Calculated properties

Crystal, Symmetry, Method, Remark, Lowest optical phonon at the zone centre (negative if imaginary) [cm⁻¹]
MgZn4S4Se, Imm2, PBEsol, -, 54.88
LaAg₂Zn intermetallic, R3̄m, PBEsol, -, 33.64
zinc hafnium nitride (ZnHfN₂), R3̄m, PET-OMAD-S (machine-learned potential), -, 91.85
NiCuAl₂ intermetallic, Fm3̄m, PET-OMat-S (machine-learned potential), -, 143.2
WNi₂Cu intermetallic, P4/mmm, PBEsol, -, 134.2
RhTeS₂, R3̄m, PBEsol, -, 63.03
Sr₂PtZn intermetallic, Amm2, PBEsol, -, 77.38
gadolinium tritelluride, Cmcm, rVV10, -, 28.58
Co4PdNi, Amm2, PET-OMat-S (machine-learned potential), -, 93.51
In₂S₂Se, R3̄m, rVV10, -, -62.54
titanium ruthenium aluminum nitride (Ti₄RuAlN₂), P6̄m2, PET-OMAD-S (machine-learned potential), -, 68.57
Sc₃CuAl₂ intermetallic, P4/mmm, PBEsol, -, 97.89
CdZn₄S₃Se₂, I4̄m2, PBEsol, -, 39.28
YAuCuIn intermetallic, F4̄3m, PET-MAD-S 1.6 (machine-learned potential), -, 82.18
strontium indium oxide (Sr₂In₂O₅), C2/m, SevenNet-0 (machine-learned potential), -, 96.22
HfTi6Sn4, R-3m, PBEsol, -, 59.23
V3Mo8, C2/m, PBEsol, -, 92.66
BaAu2InBi, I-4m2, PBEsol, -, 35.63
Hg₃Zn₂Se₂Te₃, Cm, Stillinger-Weber (force field), -, 42.38
ZrNb₂CN₂, P3̄m1, PBEsol, -, 141.2
Ag₂Cu₃In intermetallic, Cm, r2SCAN, doubtful: it relaxed to a cell whose proportions differ from the given one's by over 8%, 50.26
Pd2Ag7, P-31m, PBEsol, -, 72.18
Ag5SF4, I4/m, SevenNet-0 (machine-learned potential), -, -28.36
Ti₅Ta intermetallic, P6̄2m, PET-OMat-S (machine-learned potential), -, 70.03